formula  system  theory  remark  result
Al(CH2CHCH2)(C2H5)(ads) → Al(C2H5)(ads) + CH2CHCH2(ads) on NiAl(100) with Al termination  -  rev-vdW-DF2  this method puts whole depositions too far uphill  reaction energy with each species adsorbed separately -0.74 eV
the reaction H2* + F* → HF* + H* on Rh(111) precovered with 11.9 F per nm²  1.01 nm² cell  rev-vdW-DF2  not checked against measurements; an adsorbed state may be short-lived  reaction energy with each species adsorbed separately -1.68 eV
the reaction H2O* → OH* + H* on Mo(110) precovered with 3.6 PF3 per nm²  1.12 nm² cell  r²SCAN+rVV10//rev-vdW-DF2  not checked against measurements  reaction energy with each species adsorbed separately -1.40 eV
α-cristobalite SiO2(101) with a single-silanol density of 4.9 nm⁻²  reaction Mg-O-H* + TiCl4 → Mg-O-TiCl3* + HCl (next cycle's ligand exchange; following O-H* + MgCp2 → O-Mg(C5H5)* + CpH and then O-Mg(C5H5)* + H2O → O-Mg(OH)* + CpH; the grafted Mg is bonded to two O and one OH of the surface), simulation cell of area 1.63 nm²  rev-vdW-DF2//r²SCAN+rVV10  not checked against measurements; the reference surface relaxed to a lower form; the starting fragment isn't quite the equation's  reaction energy after byproduct desorption, relative to the separated reactants -0.36 eV; reaction energy ΔE at the best site sampled, with reactants and products at infinite separation -0.45 eV; pre-desorption reaction energy E_rxn (vs. separated reactants) -0.74 eV; ΔE_des (gaseous product) 0.38 eV
the reaction AlH(CH3)2* → Al(CH3)2* + H* on Al-terminated RuAl(100) precovered with 6.5 CH3 per nm²  1.07 nm² cell  r²SCAN+rVV10//rev-vdW-DF2  this method puts whole depositions too far uphill; the layer rearranges into a higher form than its reference, and a lower one may exist; an adsorbed state may be short-lived  reaction energy with each species adsorbed separately 0.51 eV
the reaction CH3OH* → CH2OH* + H* on Hf/N-terminated HfN(100)  -  optB88-vdW//rev-vdW-DF2  not checked against measurements  reaction energy with each species adsorbed separately -0.37 eV
Ru(10-10) with 6.5 Cl per nm² on its terrace  etch step *RuCl3 + *Cl → RuCl4(g) (the Ru is an adatom, and takes Cl from the terrace), 0.92 nm² cell  r²SCAN+rVV10  not checked against measurements; r2SCAN+rVV10's magnetism here may be an artefact  reaction energy with the products still adsorbed 0.11 eV
the reaction IrF3* → IrF2* + F* on Ir(100)  -  RPBE//rev-vdW-DF2  this method puts whole depositions too far uphill  reaction energy with each species adsorbed separately -0.62 eV
reaction N2* → 2 N* on Al-terminated D023-ZrAl3(110)  -  rev-vdW-DF2  not checked against measurements  reaction energy with each species adsorbed separately -2.05 eV